crystal  space group  case  experiment  theory  remark  result
orthorhombic Ag2Se2SnTe  Cmc21  -  -  r²SCAN with the gap of HSE06, with independent particles  -  k (film, λ = 365 nm) 1.09; index of refraction of the film at 365 nm 3.05
Na2CuAsS4  I-4  -  -  a fit to the RPA's screening (on r²SCAN's bands)  -  inverse range of the dielectric screening 1.18 Å⁻¹
tetragonal Al5Mn3ReSi3  P4mm  -  -  DFT-r2SCAN  the magnetic order is undecided  magnetization M 0.2 Bohr magnetons per atom
BSb3N  P321  wavelength: 633, thickness: 10  -  DFT-r2SCAN  -  smallest principal value of ħω_p 0.01 eV; second-highest principal plasma energy divided by the highest 1; optical reflectivity at a wavelength of 633 nm 67 %; plasmonic FOM (−Re ε/Im ε) at 633 nm 0.54; CIELAB L* 85; CIE a* 1
tetragonal Ag2BeSiTe4  I-4  bands: hse06, direction: fastest, kelvin: 300, field: 100, length: 50  -  ensemble Monte Carlo (on r²SCAN's valleys corrected by HSE06)  -  maximum of the electron velocity–field curve 0.72 10⁷ cm/s; applied field needed to bring electrons to 90% of their highest drift velocity 28 kV/cm; (v_peak − vd(2E_peak))/v_peak for electrons 16 %; v_drift (electrons, F = 100 kV/cm) 0.55 10⁷ cm/s; average energy per electron in an electric field of 100 kV/cm 0.205 eV; mean electron velocity over the first 50 nm of travel (E = 100 kV/cm) 0.77 10⁷ cm/s
tetragonal Na3O7W2  P42/mnm  -  -  r²SCAN+rVV10  -  ρ_calc 6.33 g/cm^3; formation energy ΔEcp relative to the most competing phases 39 meV atom⁻¹; cohesive energy (E_coh) 5.65 eV atom⁻¹; density of states at the Fermi energy 0.22 per eV per atom
rhombohedral Al3Ba2LaO15Sr2Ta2  R-3m  -  -  DFT-r2SCAN  -  modulus of rigidity (G) 113 GPa; Young's modulus E 282 GPa
cubic perovskite BaNbO3  -  (100) face  -  DFT-r2SCAN  -  work function φ 1.8 eV
diamond (carbon)  -  -  shear modulus = 536 GPa (diamond, Voigt average of single-crystal constants), Young's modulus = 1000 GPa (diamond, type IIa)  DFT-r2SCAN  -  modulus of rigidity (G) 548 GPa; Young's modulus E 1171 GPa
ErNbRuOs  F-43m  (100) surface  -  DFT-r2SCAN  -  work function φ 3.7 eV
tetragonal As4SiSnZn2  I-42m  (102) face  -  r²SCAN+rVV10  -  E_surf 0.8 J m⁻²
MgCdZn2Sb4  P21  temperature: 300  -  DFT-r2SCAN  -  c-axis lattice thermal conductivity at 300 K from the Boltzmann transport equation with r2SCAN 1.58 W m⁻¹ K⁻¹
LiCa2Ge6  Amm2  -  -  DFT-r2SCAN  -  E_f -0.3 eV atom⁻¹
CsAuGe2Cl6  Pa-3  -  -  DD-r²SCANH with spin-orbit coupling  -  computed band gap Eg 5.4 eV
triclinic nickel(II) dichromate (NiCr2O7)  P-1  -  -  r²SCAN+U  -  bulk modulus 13 GPa
cubic CoSbTe  P213  (110) face, NM calculation  -  DFT-r2SCAN  -  E_surf 1.1 J m⁻²